Simulation summary

the aqueous oxidation of the Si-Si bond of SiH2(OH)-Si(OH)3 (a cluster model of silicon) by HO2⁻, 3 further explicit waters, etchant at 1 mol/L, multistep oxidation | DLPNO-CCSD(T)/CBS//B3LYP-D4 plus ωB97M-V/SMD solvation (remark: this method missed its lab check) | Gibbs energy of activation at 25 °C taken as the largest increase from the reactants or any preceding minimum 31.3 kJ mol⁻¹ | log10 of the Eyring rate constant per bond (s⁻¹) at 25 °C and 1 M etchant 7.3
reaction (Cp)* → CHCHCHCHCH* on Si-terminated TaSi2(10-12) | r²SCAN+rVV10//rev-vdW-DF2 (remark: the same calculation in rev-vdW-DF2 missed its lab check) | activation barrier relative to the adsorbed reactant 1.10 eV